Calculated properties

| compound | symmetry | method | d_max from Zr to its first coordination shell [Å] |
|---|---|---|---|
| Zr2Nb3CN4 | Immm | PBE | 2.274 |